Calculated properties

Q: What does DFT (LDA) give for ScInCu₂O₄ [P-3m1]?
A: The calculated energy gap is 0.60 eV.